Q: What does scalar-relativistic LDA give for an isolated pair of neutral Al and Y atoms (lowest electronic state found, relative to the separate atoms) (remark: not checked against measurements)?
A: The potential energy of interaction with the atoms 1.1 Å apart is 71.36 eV, the potential energy of interaction with the atoms 1.2 Å apart is 47.57 eV, the potential energy of interaction with the atoms 1.3 Å apart is 31.38 eV, the potential energy of interaction with the atoms 1.4 Å apart is 20.66 eV, the potential energy of interaction with the atoms 1.5 Å apart is 13.61 eV and the potential energy of interaction with the atoms 1.6 Å apart is 8.933 eV.

Task: estimate the r2SCAN+rVV10 result for one He atom in a-TiO<sub>2</sub> (passing through a ring of 6 Ti and 6 O at one periodic cell's bottleneck, centred 1.34 Å from the nearest atom of the undisturbed structure, closest contact 2.02 Å between He of the gas and O of the glass) (remark: not checked against measurements; a learned potential made the glass; bonds of the glass change).
Answer: gas permeation barrier, taken as the maximum insertion energy along the easiest path through the glass with respect to the free gas 1.47 eV, diffusion barrier (highest point on the lowest-barrier path through the glass, relative to the lowest-energy site) 1.39 eV and zero-point vibrational energy correction to the permeation barrier height 0.07 eV

Task: estimate the LDA on r2SCAN+rVV10 geometries result for Sc_Al–O_N pair at the 180° (10-10) domain wall in wurtzite AlN (IDB*-type inversion domain wall (zigzag), defect in the +1 charge state at (0.333, 0.667, 0) and (0.667, 0.333, 0) of the non-polar reference cell, areal defect density 1/93 Å⁻², flat-wall migration) (remark: not checked against measurements).
Answer: domain-wall motion barrier without the defect, for the same wall area 2.976 eV

Task: estimate the rev-vdW-DF2 result for the reaction Ti(N(CH3)2)2Cl2* → Ti(CH3NCH2)(N(CH3)2)Cl2* + H* on Si-terminated C54-TiSi2(111) (remark: the barrier may be too low, as DFT didn't follow the whole path).
Answer: C–H distance in the transition state, breaking bond 1.52 angstrom, absolute value of the transition-state imaginary frequency, frozen slab 1012 1/cm, net Bader charge of the adsorbate at the transition state -1.31 e and change in forward activation energy on including zero-point energy -0.18 eV

Q: What does GGA-PBEsol give for polar orthorhombic (Pca21) Hf0.5Zr0.5O2 with Y on 12.5% of the cation sites and compensating vacancies on 3.12% of the O sites (stress-free, one quasi-random Hf14Zr14Y4O62 cell, lowest unconstrained path found for polarization reversal in 32 formula units) (remark: not checked against measurements)?
A: The polarization switching barrier is 62.8 meV per formula unit.

Task: estimate the r2SCAN+rVV10 result for a free-standing (010) slab of monoclinic (P21/c) HfO<sub>2</sub> with 6 cation layers (substitutional NH on O sites, 1 per side per 26 Å² cell) (remark: the same calculation in HSE06 missed its lab check; sensitive to the arrangement of H; the k-mesh can miss a band edge).
Answer: mean bulk-based ionization potential (IP) of the top and bottom surfaces 7.10 eV

Q: What does ωB97M-V//r2SCAN+rVV10 give for the reaction O-H* + (O)2AlCl* → (O)3Al* + HCl (later ligand exchange; following O-H* + AlCl3 → O-AlCl2* + HCl and then O-H* + O-AlCl2* → (O)2AlCl* + HCl; the grafted Al is bonded to two O and one OH of the surface) on hydroxylated α-Al<sub>2</sub>O<sub>3</sub> substrate, (0001) face, bridging OH site density 15.3 nm⁻² (1.37 nm² surface cell) (remark: r2SCAN+rVV10 missed its lab check on barriers; the products lie above the transition state; the saddle covers only part of the step)?
A: The forward reaction barrier, E<sub>a</sub>,fwd is 1.54 eV and the energetic span of the reaction path, desorption included (largest rise from any state to a later one) is 2.11 eV.

Task: estimate the r2SCAN+rVV10 result for a C atom (bonded to 3 H and N; one of 3 alike) of intact adsorbed AlH3(NMe3) on Ru(0001) with one hcp-bound O atom per four top-layer Ru atoms (2×2 periodicity) (coverage 0.99 × 10¹⁴ cm⁻²) (remark: at best metastable, as a reacted form is lower).
Answer: length of the shortest carbon–hydrogen bond 1.09 angstrom, maximum C–H bond length 1.10 angstrom, internuclear distance of the carbon-nitrogen bond 1.47 angstrom and height along the surface normal, measured from the adsorbate-free slab's topmost heavy atom 2.9 angstrom

Task: estimate the ωB97M-V//ωB97X-D3(BJ) result for the gas-phase dissociative ionization e⁻ + AlMe(nPr) → Al(nPr)⁺ + CH3 + 2 e⁻ (remark: not checked against measurements).
Answer: thermochemical onset at 0 K 9.10 eV

Q: What does PBE0-D3(BJ)//ωB97X-D3(BJ) give for the gas-phase dissociative electron attachment e⁻ + SiMe2(OSiH3) → SiMe2 + SiH3O⁻ (remark: not checked against measurements)?
A: The thermochemical onset at 0 K is 1.51 eV.

Task: estimate the RPBE//rev-vdW-DF2 result for the elementary step CH<sub>3</sub>CCH* + * → CH<sub>3</sub>CC* + H* on Ir(111) (remark: not checked against measurements).
Answer: reaction energy with each species adsorbed separately 0.51 eV

Q: What does r2SCAN+rVV10 give for Ce-doped polar orthorhombic HfO<sub>2</sub> (Pca2₁) with Ce on 12.5% of cation sites ((001) layer strained biaxially by 0%, random alloy modelled by a single Hf<sub>28</sub>Ce<sub>4</sub>O<sub>64</sub> SQS, no domain walls, long axis as 1 and polarization direction as 3, fluorite taken as the nonpolar reference) (remark: not checked against measurements)?
A: The effective piezoelectric coefficient d<sub>33</sub>,f of a clamped film along the film normal is -4.04 pm/V.

Q: What does CCSD(T)//ωB97X-D3(BJ) give for dissociative ionization of gaseous BH<sub>2</sub>I into BH<sub>2</sub> + I⁺ + 2 e⁻ by electron impact (remark: not checked against measurements)?
A: The thermochemical onset at 0 K is 13.91 eV.

Task: estimate the r2SCAN on r2SCAN+rVV10 geometries result for one Xe atom in SiN:H (amorphous, H content 20 at.%, model Si<sub>44</sub>N<sub>62</sub>H<sub>26</sub>) (bottleneck in one glass cell, ring composition 8 Si + 8 N, center-to-nearest-atom distance 1.27 Å in the unperturbed host, shortest contact r(Xe···H) = 2.46 Å) (remark: not checked against measurements; the glass is a bond-switching model).
Answer: gas permeation barrier, taken as the maximum insertion energy along the easiest path through the glass with respect to the free gas 5.75 eV and diffusion barrier (highest point on the lowest-barrier path through the glass, relative to the lowest-energy site) 4.33 eV

Task: estimate the DD-PBE0 on HSE06 geometries result for Si on N's site next to a vacancy of N in beta-Si3N4 (P63/m) (charge -3, spin 1/2, on the N site with 3 Si at a mean 1.74 Å and the N site with 3 Si at a mean 1.74 Å, about C1 symmetry, nucleus: Si with 3 Si at 2.18 to 2.20 Å, part of the defect, 3.39 Å from the atom with the most spin).
Answer: local spin population from Voronoi analysis 0.042 electrons

Task: estimate the ωB97X-D3(BJ) result for gaseous SeH(OMe)⁻ (doublet, anion of: hydrido(methoxo)selenium).
Answer: net atomic charge of selenium in the Hirshfeld scheme -0.45 e, Hirshfeld atomic charge of the terminal H on the Se centre -0.01 e, total Hirshfeld charge of the OCH₃ ligand -0.54 e, Hirshfeld ρ<sub>s</sub>(Se) 0.57, Hirshfeld spin density on the terminal H of the central Se atom 0.01 and Hirshfeld spin on the OMe ligand 0.42

Q: What does PBE0-D3(BJ) on r2SCAN+rVV10 geometries give for the reaction Si-N + NH3 → Si-NH2 + H-N of one molecule with one Si-N bond in hydrogenated amorphous silicon carbonitride (SiCN:H) with 39% H (modelled as Si36N22C28H54) (at one 1.77 Å bond picked for a low transition state, with the attacked Si bonded to 3 N and 1 C, and the leaving N to 3 Si at angles of 118° and 122° to the bond) (remark: barely checked against measurements; the glass is a bond-switching model; probably about 0.2 eV too low, to judge by coupled cluster on molecules)?
A: The energy of the transition state with respect to the separated reactants (free molecule and glass) is 0.76 eV and the ΔE‡ relative to the molecule's lowest minimum beside the bond is 1.15 eV.

Q: What does unimolecular rate theory on PBE0-D3(BJ) give for gaseous Al(CH3CH(CH2)CH3)2F (p = 10 Pa, p(N<sub>2</sub>) = 100 Pa) (remark: the same calculation in ωB97M-V missed its lab check on main-group rates)?
A: The decadic logarithm of the overall unimolecular decomposition rate by single-step reactions, in s⁻¹, at 100 °C is -3.1, the decadic logarithm of the overall unimolecular decomposition rate by single-step reactions, in s⁻¹, at 200 °C is 0.3, the decadic logarithm of the overall unimolecular decomposition rate by single-step reactions, in s⁻¹, at 300 °C is 2.5, the decadic logarithm of the overall unimolecular decomposition rate by single-step reactions, in s⁻¹, at 400 °C is 4.1 and the temperature for a total one-step unimolecular decomposition rate of 0.01 s⁻¹ is 130 °C.

Q: What does PBE0-D3(BJ)//ωB97X-D3(BJ) give for gaseous SbH2I (name: dihydridoiodoantimony) (remark: not checked against measurements)?
A: The VIE is 9.03 eV, the adiabatic IP is 9.01 eV and the adiabatic electron affinity (AEA) is 1.36 eV.

Q: What does rev-vdW-DF2 with HSE06 band edges give for a substitutional S impurity at the N site in monoclinic ordered In<sub>0.125</sub>Al<sub>0.875</sub>N (#8) (ordered alloy, Wyckoff position 2a, coordinated by 4 Al at an average distance of 1.94 Å, chemical potentials referenced to the elemental phases) (remark: not converged with the cell's size; not checked against measurements)?
A: The formation energy for E<sub>F</sub> in the middle of the band gap is 1.02 eV and the defect charge state q (E<sub>F</sub> at midgap) is 1 e.

Task: estimate the CCSD(T)//ωB97X-D3(BJ) result for gaseous SiF3(OSiH3) (name: trifluoro(siloxy)silane) (remark: not checked against measurements; the ion is at best metastable).
Answer: adiabatic electron affinity (AEA) -0.63 eV and vertical electron detachment energy of the anion 2.03 eV

Task: estimate the BEEF-vdW on rescaled rev-vdW-DF2 geometries result for nitrogen outdiffusion at silicon-terminated tetragonal MoSi<sub>2</sub>(112) (least strongly bound atom of the N adlayer (4.8 nm⁻², 4 per cell), from its lowest-energy site within 2.15 Å below the surface to its lowest-energy adsorption site, other adatoms remaining on the surface) (remark: not checked against measurements).
Answer: ZPE-uncorrected overall barrier 0.38 eV

Q: What does DFT-LDA give for Zn-Hf co-doped wurtzite AlN with 8.33% Zn and 8.33% Hf on the cation sites ((0001) epitaxial film, +2% biaxial strain, alloy modeled by one Al<sub>40</sub>Zn<sub>4</sub>Hf<sub>4</sub>N<sub>48</sub> SQS) (remark: the same calculation in r2SCAN+rVV10 missed its lab check)?
A: The thickness-mode electromechanical coupling coefficient kt² is 17.6 %.

Task: estimate the ωB97M-V without VV10//ωB97X-D3(BJ) result for gaseous TaF5(NCMe) (name: (acetonitrile)pentafluorotantalum).
Answer: molecular dipole moment 8.52 D